Calculated properties

An O atom (bonded to 2 Ga and 1 Zn at 1.84 to 2.06 Å) in amorphous InGaZnO4 of low density (5.24 g/cm³) (defect-free, quenched sample 8) was studied in r2SCAN with semicore states (remark: such values missed their lab check; a learned potential made the glass), where its C_Q(¹⁷O) equals 5.79 MHz. Within ωB97M-V//r2SCAN+rVV10, the reaction O-H* + TaCl5 → O-TaCl4* + HCl on methylated amorphous SiO2 (a model of SiOCH), with 2.8 Si-CH3 and 1.4 OH per nm² (1.45 nm² cell) (remark: not checked against measurements; one patch of a glass that a learned potential made; the slab may have a lower form) is found to have a reaction energy to the adsorbed products, relative to the separated reactants of -0.72 eV, a reaction energy between isolated reactants and isolated products of -0.50 eV and a byproduct desorption energy, E_des of 0.22 eV. Within r2SCAN+rVV10, an Al atom (in CH3Al; bonded to C, and to O and 2 Ru of the surface) of reacted AlHMe2 (split into CH4Al (on O and Ru) and CH3 (on Ru)) on Ru(0001)-(2×2) with 0.25 ML of O in hcp sites (0.99 nm⁻² coverage) (remark: other products may be lower) is found to have an Al–C bond length of 1.93 angstrom, a length of the Al-O bond to the substrate of 1.84 angstrom, a shortest Al–Ru bond length to the surface of 2.49 angstrom, a maximum Al–Ru bond distance to the substrate of 2.61 angstrom and a perpendicular height above the outermost heavy atom of the adsorbate-free substrate of 0.9 angstrom. RuO4 adsorbed on hydroxylated m-HfO2(-111), 2.3 terminal + 2.3 bridging OH nm⁻² (non-dissociative adsorption, θ = 0.76 nm⁻²) was studied in HSE06-D3//r2SCAN+rVV10 (remark: not checked against measurements), where its ΔE_ads (negative means binding) equals -1.19 eV. A C atom (in C4H8O; bonded to 3 H and C) of reacted butanal (turned into C4H10NO (with NH2 from the slab, on Si)) on β-Si3N4(0001) termination carrying 6.0 NH2 + 6.0 NH per nm² (0.67 nm⁻² coverage) was studied in r2SCAN+rVV10 (remark: other products may be lower), where its C–H bond length equals 1.09 angstrom, its bonded C–C distance equals 1.52 angstrom and its perpendicular height above the outermost heavy atom of the adsorbate-free substrate equals 3.0 angstrom.